DFT results

At the r²SCAN level, CuNi2B [C2/m, no. 12] shows a formation enthalpy of -0.17 eV/atom.
According to r²SCAN, UPdNaS3 [Cmcm, no. 63] has a formation enthalpy of -1.36 eV/atom.